DFT results

compound  space group  case  method  remark  result
isolated Cu(ads) on biaxially strained Ir(111) (ε = −3%, compressive)  -  -  transition-state theory on r2SCAN+rVV10  not checked against measurements  single-path hopping rate in the most favourable direction at 25 °C 6.1e+09 s⁻¹; single-path hopping rate in the most favourable direction at 100 °C 2e+10 s⁻¹; single-path hopping rate in the most favourable direction at 250 °C 7.6e+10 s⁻¹
the gas-phase dissociative ionization e⁻ + CuBr2 → CuBr + Br⁺ + 2 e⁻  -  -  PBE0-D3(BJ)//ωB97X-D3(BJ)  not checked against measurements; the double hybrid and the other functionals disagree  thermochemical threshold E_th(0 K) 14.07 eV
the aqueous cleavage of the Si-O bond of Si(OH)2-O in the ring Si(OH)2O(SiH2O)3 (a cluster model of SiO2) by HF with H3O⁺  -  3 further explicit waters, etchant at 1 mol/L, its parts already together, associative path  ωB97M-V/SMD//B3LYP-D4  this method missed its lab check; the change with temperature is unreliable  activation free energy at 80 °C (largest rise from the reactants or any earlier minimum) 70.8 kJ mol⁻¹; log10 of the reaction rate per bond in 1/s from the Eyring equation at 80 °C with the preassociated etchant complex at 1 M 2.4
loss of one F atom from adsorbed Ti(NH2)F2 to the N/Ti-terminated TiN(100) surface, leaving Ti(NH2)F* and F*  -  -  RPBE//rev-vdW-DF2  -  activation barrier relative to the adsorbed reactant 1.40 eV
F-loss channel forming BHCl⁻ in DEA to gaseous BHFCl  -  -  PBE0-D3(BJ)//ωB97X-D3(BJ)  not checked against measurements  thermochemical threshold E_th(0 K) 6.53 eV
B3-type GaN with Yb at 16.7% cation-site occupancy  -  stress-free, one quasi-random Ga40Yb8N48 cell  HSE06 on r2SCAN+rVV10 geometries  not checked against measurements; 4f levels left out  ΔE_VBM with respect to the wurtzite phase (aligned at anion sites) -0.08 eV; CBM offset from the wurtzite phase with alignment at the anions -0.15 eV
Pd(acac)2/hydroxylated α-Al2O3(0001), bridging OH density 15.3 nm⁻²  -  coverage 0.73 per nm², intact  HSE06-D3//r2SCAN+rVV10  not checked against measurements  adsorption energy (negative if bound) -1.79 eV
oxygen vacancy near the a-Al2O3/β-Ga2O3(-201) interface  -  1.1 Å into the β-Ga2O3 from interface 1  r2SCAN meta-GGA  one site in one model; the same calculation in HSE06 missed its lab check  (+2/0) charge-state transition level above the valence-band edge of β-Ga2O3 1.44 eV
a parallel bilayer of boron phosphide on MoS2 in AbA Ca stacking  -  sites lettered from the bottom, anions in capitals, strained to a common lattice  rev-vdW-DF2 with spin-orbit coupling  not checked against measurements  calculated bandgap 0.9 eV
amorphous indium zinc oxide with an atomic In:Zn ratio of 1:3  -  O atom (bonded to 4 Zn at 2.01 to 2.10 Å), defect-free, quenched sample 4  LAK on r2SCAN geometries  such values missed their lab check; a learned potential made the glass; the sign means little, as η is near 1  ¹⁷O NMR quadrupolar coupling parameter C_Q 2.12 MHz
gaseous Rh(CO)(NO)  -  name: carbonyl(nitrosyl)rhodium  ωB97M-V//ωB97X-D3(BJ)  not checked against measurements; spin-contaminated  negative-ion vertical detachment energy 1.66 eV
amorphous phase of In-Ga-Zn-O with 2:2:1 cation stoichiometry  -  O atom (bonded to 1 In and 2 Ga at 1.90 to 2.06 Å), defect-free, quenched sample 3  r2SCAN meta-GGA  such values missed their lab check; a learned potential made the glass  ¹⁷O NMR quadrupolar coupling parameter C_Q 5.60 MHz; asymmetry parameter η of the electric field gradient tensor 0.36
(21-33) twin interface in WC-type TaN  -  -  r2SCAN meta-GGA  not checked against measurements; a lower structure may exist  grain boundary energy 3.17 J m⁻²; excess volume per unit interface area 0.73 angstrom
wurtzite-type ZnO with Mg substituting 50% of the cations in c-axis-oriented columns  -  stress-free, Zn24Mg24O48 cell, single domain  DFT-LDA  the same calculation in r2SCAN+rVV10 missed its lab check  piezoelectric tensor component d33 16.8 pm/V; piezoelectric tensor component d31 -7.6 pm/V; piezoelectric tensor component d15 -10.8 pm/V; effective thin-film piezoelectric constant d33,f, clamped in plane, along c 8.00 pm/V
wurtzite ZnO with Mg on 33.3% of the cation sites  -  (0001) film at +2% biaxial strain, one quasi-random Zn32Mg16O48 cell, lowest unconstrained path found for polarization reversal in 48 formula units  r2SCAN meta-GGA  not checked against measurements  barrier height for polarization switching 48.4 meV per formula unit
aqueous [RuO(O2)(OH)3]⁻  -  trigonal bipyramidal, triplet, ligand bound by 1 O; ligand, in any protonation state: peroxide  B3LYP-D4/C-PCM with 12 explicit outer waters  a ligand is largely a radical, so the oxidation state is only formal  mean length of the bonds between Ru and ligand O 2.068 angstrom; ⟨r(Ru–O_oxo)⟩ 1.691 angstrom; d_avg(Ru–OH) 1.923 angstrom; number of H-bonds donated to outer-shell waters 2; hydrogen-bond number N_HB (donor: outer waters, acceptor: solute) 6
regular Hf-O bond near the interface of HfO2 on Si(001)  -  1.7 Å into the amorphous HfO2 from interface 1, the upper (001) face of Si against HfO2, total charge 0, reaction: among the atoms of Hf-O + H2, a step that breaks Si-O and H-H and forms Si-H, O-Hf and O-H  RPBE  one path at one site in one model; an end point may not be fully relaxed; not checked against measurements  ΔE_FS vs. neutral site + H2(g) 2.01 eV
Ta substituting for Al at the Σ3 (112)[1-10] symmetric tilt grain boundary in CsCl-type RuAl  -  1.15 solute atoms per nm²  DFT (PBEsol)  not checked against measurements  energy of segregation from the same kind of site in bulk RuAl to the most stable site (negative if bound) -0.20 eV
bulk HfF4 crystal  C2/c  etch reaction HfF4(s) + 2 CH3COOH(g) → HfF2(CH3COO)2(g) + 2 HF(g)  rev-vdW-DF2//r2SCAN+rVV10  only r2SCAN+rVV10 has a lab check's verdict  net reaction energy per atom removed 2.20 eV
clean (110) facet of W  -  reaction HfCp2Cl2 → Hf(C5H5)2Cl* + Cl* (HfCp2Cl2 = dichlorobis(cyclopentadienyl)hafnium) at a full inhibitor layer of bis(dimethylamino)dimethylsilane (bound by SiMe2(NMe2)2 → SiC4H12N* + C2H6N*; 1.3 per nm²), 1.48 nm² cell  rev-vdW-DF2//r2SCAN+rVV10  not checked against measurements; a product has no bond to the surface, and might desorb; the inhibitors move aside, over an unknown barrier  reaction energy with the products still adsorbed, referenced to the separated reactants 0.67 eV
adsorbed ClF3 on an isolated S-deficient MoS2 monolayer, one out of every 16 upper-face S atoms being absent  -  coverage 0.72 per nm², reacted: split into F2Cl (unbound) and F (on Mo), 1 Cl-F bond opened  ωB97M-V//r2SCAN+rVV10  not checked against measurements; other products may be lower  reactive adsorption energy from the gas (negative if exothermic) -4.24 eV
gaseous TiCl3(NCO)  -  name: trichloro(isocyanato)titanium  ωB97X-D3(BJ)  -  net Hirshfeld charge on the Ti atom 0.51 e; Hirshfeld charge q(Cl) per atom -0.11 e; Hirshfeld charge on the isocyanato ligand -0.17 e
gas-phase reaction SeH(NMe2) → Se + HNMe2  -  -  CCSD(T)//PBE0-D3(BJ)  not checked against measurements  enthalpy of reaction at 298 K 124.4 kJ mol⁻¹
CHF3 adsorbed on Ru(0001) precovered with 1 ML H in fcc hollows  -  coverage 0.99 per nm², intact  rev-vdW-DF2  not checked against measurements  adsorption energy (negative if bound) -0.17 eV